ZnHg3S3Te [Pm]
functional: mBJ
hole mass (harmonic mean over directions): 0.295 m_e
median energy of the optical transitions: 4.776 eV